Formula & Symmetry & System & Functional & Remark & Ionisation energy [eV] \\
\hline
GaYN$_{2}$ & P3m1 & (11$\bar{2}$0) facet, 5.3 Å thick layer & r2SCAN & - & 3.84 \\
RhInO$_{3}$ perovskite & - & (001) facet, 5.3 Å thick layer & PBEsol & - & 5.20 \\
Sb$_{2}$SSe$_{2}$ & R3m & isolated sheet, layer count 2 & TASK & doubtful & 5.80 \\
NiPdF$_{6}$ & R$\bar{3}$ & (11$\bar{2}$0) facet, 9.8 Å thick layer & PBEsol & - & 8.19 \\
YLaO$_{2}$Te & I4mm & (100) facet, 4.0 Å thick layer & r2SCAN & - & 3.97 \\
HgK$_{2}$Cl$_{4}$ & C2/m & (010) facet, 8.3 Å thick layer & r2SCAN & - & 6.59 \\
AlCuSeTe & Cc & (010) facet, 12.2 Å thick layer & WC & - & 5.06 \\
TlAg$_{2}$AsS$_{4}$ & I222 & (100) facet, 10.0 Å thick layer & PBEsol & doubtful: the cells may differ in a second way, such as a distortion that only some of them made, so their differences needn't come from the stated change & 5.12 \\
strontium zinc oxide & Pnma & (100) facet, 11.6 Å thick layer & r2SCAN & - & 5.13 \\
silicon monotelluride & C2 & isolated sheet, layer count 2 & HSEsol & doubtful: this k-mesh is coarse for a metal & 4.51 \\
In$_{2}$Zn$_{2}$O$_{5}$ & R3m & (11$\bar{2}$0) facet, 5.2 Å thick layer & r2SCAN+D3(BJ)-ATM & - & 5.53 \\
Ni$_{2}$CoNaO$_{6}$ & C2/m & (100) facet, 9.3 Å thick layer & LDA+U & - & 6.88 \\
BiSnCuTe$_{3}$ & P2$_{1}$/m & (010) facet, 8.5 Å thick layer & PBEsol & - & 4.72 \\
AlSrSiH & P3m1 & (11$\bar{2}$0) facet, 4.2 Å thick layer & HSE06 & - & 3.95 \\
titanium diselenide & - & (001) thin film, film thickness ~8 Å & MGGAC & - & 5.86 \\
Hf3N4 & R-3m & (11-20) surface, 5.1 Å film & r2SCAN+D3(BJ) & - & 3.28 \\
SrAuAs & P-6m2 & (11-20) surface, 8.8 Å film & HSE06 & doubtful: this k-mesh is coarse for a metal & 3.57 \\
ordered Sc$_{0.5}$Al$_{0.5}$N & - & (001) thin film, approx. thickness: 8 Å, orientation: {100} (parent cubic basis), substitution: Y for outermost Sc & PBEsol & - & 1.20 \\
BiCuSF$_{2}$ & Cmcm & (100) facet, 7.7 Å thick layer & PBEsol & - & 5.65 \\
AgK$_{4}$Cl$_{5}$ & I4 & (100) facet, 9.5 Å thick layer & PBEsol+D3 & - & 4.90 \\
Mg$_{5}$SrP$_{4}$ & P$\bar{3}$m1 & (11$\bar{2}$0) facet, 4.2 Å thick layer & r2SCAN & - & 4.48 \\
ordered In$_{0.5}$Ga$_{0.5}$Se & Pmma & isolated sheet, layer count 1 & HSE06+D3 & - & 6.30 \\
AuAlS2 & R-3m & (11-20) surface, 12.3 Å film & HSEsol & - & 6.58 \\
Sr$_{2}$GeNAs & P2$_{1}$/m & (010) facet, 7.9 Å thick layer & mBEEF & - & 3.11 \\
SnMgSr & Pnma & (001) facet, 13.1 Å thick layer & HSE06 & - & 2.50 \\
VK$_{2}$Br$_{6}$ & Fm$\bar{3}$m & (111) facet, 5.9 Å thick layer & HSE06 & - & 6.96 \\
NaNiO2 & Pmmn & (100) surface, 4.2 Å film & HSE06 & - & 5.01 \\
cesium bromide & - & (10$\bar{1}$0) thin film, ≈13 Å thick, Cs → K substitution at the outermost Cs sites & PBEsol & - & 5.42 \\
Cs2CuMnCl6 & I4/mmm & (100) surface, 14.4 Å film & PBEsol & - & 5.60 \\
hafnium disulfide & - & titanium dopant on a hafnium site in a sheet, 11.1% Ti substitution & vdW-DF2 & - & 6.71 \\
Hg$_{3}$BeTe$_{4}$ & I$\bar{4}$2m & (100) facet, 15.7 Å thick layer & LAK & doubtful: the cells may differ in a second way, such as a distortion that only some of them made, so their differences needn't come from the stated change & 5.12 \\
SnAlBaH & - & (11$\bar{2}$0) thin film, ≈11-Å-thick layer with the outermost H substituted by I, indices in the ordered crystal's lattice basis & PBEsol & - & 4.26 \\